[DD-PBE0] N on O's site in amorphous In-Ga-Zn oxide (In:Ga:Zn = 5:1:6), at an O site originally bonded to Zn at 2.02 Å, Zn at 2.03 Å, In at 2.17 Å, In at 2.19 Å (remark: a learned potential made the glass; not checked against measurements, and a related check on crystals missed; one site in one model): reaction energy of filling the O vacancy (negative if favourable) (from ½N2, charge 0 when empty and -1 when filled, Fermi level at the conduction band minimum) = 0.67 eV, reaction energy of filling the O vacancy (negative if favourable) (from ½N2, charge +2 when empty and -1 when filled, Fermi level at the conduction band minimum) = 0.63 eV
[HISS] one F atom replacing one O atom in a-InGaZnO₄, at an O site originally bonded to Ga at 1.89 Å, Zn at 2.02 Å, In at 2.18 Å (remark: a learned potential made the glass; not checked against measurements; one site in one model): reaction energy of filling the O vacancy (negative if favourable) (from ½F2, charge 0 when empty and +1 when filled, Fermi level at the conduction band minimum) = -5.25 eV, reaction energy of filling the O vacancy (negative if favourable) (from ½F2, charge +2 when empty and +1 when filled, Fermi level at the conduction band minimum) = -5.66 eV
[HSE06] one F atom replacing one O atom in amorphous In-Ga-Zn oxide (In:Ga:Zn atomic ratio 1:1:2), at an O site originally bonded to Ga at 1.86 Å, Ga at 1.88 Å, Zn at 1.99 Å (remark: a learned potential made the glass; not checked against measurements; one site in one model): reaction energy of filling the O vacancy (negative if favourable) (from ½F2, charge 0 when empty and +1 when filled, Fermi level at the conduction band minimum) = -4.44 eV, reaction energy of filling the O vacancy (negative if favourable) (from ½F2, charge +2 when empty and +1 when filled, Fermi level at the conduction band minimum) = -5.12 eV
[HSE06 (relaxed in HSE06)] O-site Cl in amorphous In-Ga mixed oxide ([In]:[Ga] = 1:1), mean over sites (remark: a learned potential made the glass; not checked against measurements): reaction energy of filling the O vacancy (negative if favourable) (from ½Cl2, charge +2 when empty and +1 when filled, Fermi level at the conduction band minimum) = -1.83 eV
[HSE06 (relaxed in HSE06)] O-site Cl in amorphous In-Zn mixed oxide ([In]:[Zn] = 1:2), at an O site originally bonded to Zn at 1.95 Å, Zn at 2.03 Å, In at 2.12 Å, In at 2.51 Å (remark: a learned potential made the glass; not checked against measurements; one site in one model): reaction energy of filling the O vacancy (negative if favourable) (from ½Cl2, charge 0 when empty and +1 when filled, Fermi level at the conduction band minimum) = -2.26 eV, reaction energy of filling the O vacancy (negative if favourable) (from ½Cl2, charge +2 when empty and +1 when filled, Fermi level at the conduction band minimum) = -1.97 eV
[HISS] O-site N in amorphous Ga-Zn mixed oxide ([Ga]:[Zn] = 5:1), at an O site originally bonded to Ga at 1.84 Å, Ga at 1.86 Å, Zn at 2.03 Å (remark: a learned potential made the glass; not checked against measurements, and a related check on crystals missed; one site in one model): reaction energy of filling the O vacancy (negative if favourable) (from ½N2, charge 0 when empty and -1 when filled, Fermi level at the conduction band minimum) = -1.30 eV, reaction energy of filling the O vacancy (negative if favourable) (from ½N2, charge +2 when empty and -1 when filled, Fermi level at the conduction band minimum) = -3.80 eV
[HSE06 (relaxed in HSE06)] one N atom replacing one O atom in amorphous In-Ga-Zn oxide (In:Ga:Zn atomic ratio 3:2:1), at an O site originally bonded to Ga at 1.88 Å, Zn at 1.98 Å, In at 2.36 Å, In at 2.58 Å (remark: a learned potential made the glass; not checked against measurements, and a related check on crystals missed; one site in one model): reaction energy of filling the O vacancy (negative if favourable) (from ½N2, charge 0 when empty and -1 when filled, Fermi level at the conduction band minimum) = -0.78 eV, reaction energy of filling the O vacancy (negative if favourable) (from ½N2, charge +2 when empty and -1 when filled, Fermi level at the conduction band minimum) = -0.86 eV
[r²SCAN] one F atom replacing one O atom in amorphous In-Ga-Zn oxide (In:Ga:Zn atomic ratio 10:1:1), mean over sites (remark: a learned potential made the glass; not checked against measurements): reaction energy of filling the O vacancy (negative if favourable) (from ½F2, charge +2 when empty and +1 when filled, Fermi level at the conduction band minimum) = -4.25 eV
[r²SCAN] O-site F in amorphous In-Ga mixed oxide ([In]:[Ga] = 3:1), at an O site originally bonded to Ga at 1.84 Å, Ga at 1.88 Å, In at 2.18 Å (remark: a learned potential made the glass; not checked against measurements; one site in one model): reaction energy of filling the O vacancy (negative if favourable) (from ½F2, charge 0 when empty and +1 when filled, Fermi level at the conduction band minimum) = -4.74 eV, reaction energy of filling the O vacancy (negative if favourable) (from ½F2, charge +2 when empty and +1 when filled, Fermi level at the conduction band minimum) = -4.32 eV
[HISS] O-site F in amorphous In-Ga mixed oxide ([In]:[Ga] = 1:2), at an O site originally bonded to Ga at 1.90 Å, Ga at 1.90 Å, Ga at 1.97 Å, In at 2.54 Å (remark: a learned potential made the glass; not checked against measurements; one site in one model): reaction energy of filling the O vacancy (negative if favourable) (from ½F2, charge 0 when empty and +1 when filled, Fermi level at the conduction band minimum) = -4.60 eV, reaction energy of filling the O vacancy (negative if favourable) (from ½F2, charge +2 when empty and +1 when filled, Fermi level at the conduction band minimum) = -5.40 eV
[HSE06] O-site N in amorphous In-Ga mixed oxide ([In]:[Ga] = 2:1), at an O site originally bonded to Ga at 1.90 Å, In at 2.03 Å, In at 2.18 Å (remark: a learned potential made the glass; not checked against measurements, and a related check on crystals missed; one site in one model): reaction energy of filling the O vacancy (negative if favourable) (from ½N2, charge 0 when empty and -1 when filled, Fermi level at the conduction band minimum) = 1.57 eV, reaction energy of filling the O vacancy (negative if favourable) (from ½N2, charge +2 when empty and -1 when filled, Fermi level at the conduction band minimum) = 1.96 eV
[HSE06 (relaxed in HSE06)] one F atom replacing one O atom in amorphous In-Ga-Zn oxide (In:Ga:Zn atomic ratio 3:1:1), at an O site originally bonded to In at 2.12 Å, In at 2.24 Å, In at 2.34 Å, In at 2.37 Å (remark: a learned potential made the glass; not checked against measurements; one site in one model; a lower form of another sort isn't counted): reaction energy of filling the O vacancy (negative if favourable) (from ½F2, charge 0 when empty and +1 when filled, Fermi level at the conduction band minimum) = -4.52 eV, reaction energy of filling the O vacancy (negative if favourable) (from ½F2, charge +2 when empty and +1 when filled, Fermi level at the conduction band minimum) = -3.54 eV
[r²SCAN] one Cl atom replacing one O atom in amorphous In-Ga-Zn oxide (In:Ga:Zn atomic ratio 2:3:1), at an O site originally bonded to Ga at 1.85 Å, Ga at 2.02 Å, In at 2.09 Å (remark: a learned potential made the glass; not checked against measurements; one site in one model): reaction energy of filling the O vacancy (negative if favourable) (from ½Cl2, charge 0 when empty and +1 when filled, Fermi level at the conduction band minimum) = -1.97 eV, reaction energy of filling the O vacancy (negative if favourable) (from ½Cl2, charge +2 when empty and +1 when filled, Fermi level at the conduction band minimum) = -1.25 eV
[HSE06] O-site Cl in amorphous In-Ga mixed oxide ([In]:[Ga] = 1:5), at an O site originally bonded to Ga at 1.89 Å, Ga at 1.93 Å, Ga at 2.06 Å, Ga at 2.28 Å (remark: a learned potential made the glass; not checked against measurements; one site in one model; includes a lasting rearrangement of the glass; a lower form of another sort isn't counted): reaction energy of filling the O vacancy (negative if favourable) (from ½Cl2, charge 0 when empty and +1 when filled, Fermi level at the conduction band minimum) = -1.79 eV, reaction energy of filling the O vacancy (negative if favourable) (from ½Cl2, charge +2 when empty and +1 when filled, Fermi level at the conduction band minimum) = -1.50 eV
[DD-PBE0] N on O's site in amorphous Ga-Zn oxide (Ga:Zn = 1:1), at an O site originally bonded to Ga at 1.83 Å, Zn at 1.97 Å, Zn at 2.07 Å, Zn at 2.31 Å (remark: a learned potential made the glass; not checked against measurements, and a related check on crystals missed; one site in one model): reaction energy of filling the O vacancy (negative if favourable) (from ½N2, charge 0 when empty and -1 when filled, Fermi level at the conduction band minimum) = -0.80 eV, reaction energy of filling the O vacancy (negative if favourable) (from ½N2, charge +2 when empty and -1 when filled, Fermi level at the conduction band minimum) = -3.75 eV
[HSE06 (relaxed in HSE06)] one F atom replacing one O atom in amorphous In-Ga-Zn oxide (In:Ga:Zn atomic ratio 2:1:3), mean over sites (remark: a learned potential made the glass; not checked against measurements; the sites that gave a value needn't be typical): reaction energy of filling the O vacancy (negative if favourable) (from ½F2, charge +2 when empty and +1 when filled, Fermi level at the conduction band minimum) = -4.34 eV
[HSE06 (relaxed in HSE06)] one F atom replacing one O atom in amorphous In-Ga-Zn oxide (In:Ga:Zn atomic ratio 5:1:3), at an O site originally bonded to Ga at 1.88 Å, In at 2.16 Å, In at 2.18 Å, In at 2.23 Å (remark: a learned potential made the glass; not checked against measurements; one site in one model): reaction energy of filling the O vacancy (negative if favourable) (from ½F2, charge 0 when empty and +1 when filled, Fermi level at the conduction band minimum) = -4.61 eV, reaction energy of filling the O vacancy (negative if favourable) (from ½F2, charge +2 when empty and +1 when filled, Fermi level at the conduction band minimum) = -3.85 eV
[HSE06] F on O's site in amorphous In-Zn oxide (In:Zn = 5:1), at an O site originally bonded to Zn at 1.87 Å, Zn at 1.91 Å, In at 2.03 Å (remark: a learned potential made the glass; not checked against measurements; one site in one model): reaction energy of filling the O vacancy (negative if favourable) (from ½F2, charge 0 when empty and +1 when filled, Fermi level at the conduction band minimum) = -4.74 eV, reaction energy of filling the O vacancy (negative if favourable) (from ½F2, charge +2 when empty and +1 when filled, Fermi level at the conduction band minimum) = -4.36 eV
[HISS] one F atom replacing one O atom in amorphous In-Ga-Zn oxide (In:Ga:Zn atomic ratio 4:2:3), at an O site originally bonded to Ga at 1.83 Å, Zn at 2.03 Å, In at 2.18 Å (remark: a learned potential made the glass; not checked against measurements; one site in one model): reaction energy of filling the O vacancy (negative if favourable) (from ½F2, charge 0 when empty and +1 when filled, Fermi level at the conduction band minimum) = -5.18 eV, reaction energy of filling the O vacancy (negative if favourable) (from ½F2, charge +2 when empty and +1 when filled, Fermi level at the conduction band minimum) = -5.79 eV
[HSE06] one Cl atom replacing one O atom in amorphous In-Ga-Zn oxide (In:Ga:Zn atomic ratio 1:2:1), at an O site originally bonded to Ga at 1.84 Å, Ga at 1.87 Å, Zn at 2.33 Å (remark: a learned potential made the glass; not checked against measurements; one site in one model): reaction energy of filling the O vacancy (negative if favourable) (from ½Cl2, charge 0 when empty and +1 when filled, Fermi level at the conduction band minimum) = -2.21 eV, reaction energy of filling the O vacancy (negative if favourable) (from ½Cl2, charge +2 when empty and +1 when filled, Fermi level at the conduction band minimum) = -2.34 eV
[r²SCAN] one N atom replacing one O atom in a-Ga₂O₃, at an O site originally bonded to Ga at 1.83 Å, Ga at 1.90 Å, Ga at 1.93 Å (remark: a learned potential made the glass; not checked against measurements, and a related check on crystals missed; one site in one model): reaction energy of filling the O vacancy (negative if favourable) (from ½N2, charge 0 when empty and -1 when filled, Fermi level at the conduction band minimum) = -0.94 eV, reaction energy of filling the O vacancy (negative if favourable) (from ½N2, charge +2 when empty and -1 when filled, Fermi level at the conduction band minimum) = -2.45 eV
[DD-PBE0] O-site Cl in amorphous Ga-Zn mixed oxide ([Ga]:[Zn] = 2:1), at an O site originally bonded to Ga at 1.86 Å, Ga at 1.92 Å, Ga at 2.02 Å (remark: a learned potential made the glass; not checked against measurements; one site in one model): reaction energy of filling the O vacancy (negative if favourable) (from ½Cl2, charge 0 when empty and +1 when filled, Fermi level at the conduction band minimum) = -1.27 eV, reaction energy of filling the O vacancy (negative if favourable) (from ½Cl2, charge +2 when empty and +1 when filled, Fermi level at the conduction band minimum) = -2.74 eV
[DD-PBE0] O-site Cl in amorphous Ga-Zn mixed oxide ([Ga]:[Zn] = 1:5), at an O site originally bonded to Ga at 1.82 Å, Ga at 1.84 Å, Zn at 1.98 Å (remark: a learned potential made the glass; not checked against measurements; one site in one model): reaction energy of filling the O vacancy (negative if favourable) (from ½Cl2, charge 0 when empty and +1 when filled, Fermi level at the conduction band minimum) = -1.22 eV, reaction energy of filling the O vacancy (negative if favourable) (from ½Cl2, charge +2 when empty and +1 when filled, Fermi level at the conduction band minimum) = -2.38 eV
[HISS] F on O's site in amorphous In-Zn oxide (In:Zn = 1:1), at an O site originally bonded to Zn at 1.96 Å, In at 2.02 Å, In at 2.14 Å (remark: a learned potential made the glass; not checked against measurements; one site in one model): reaction energy of filling the O vacancy (negative if favourable) (from ½F2, charge 0 when empty and +1 when filled, Fermi level at the conduction band minimum) = -4.68 eV, reaction energy of filling the O vacancy (negative if favourable) (from ½F2, charge +2 when empty and +1 when filled, Fermi level at the conduction band minimum) = -4.89 eV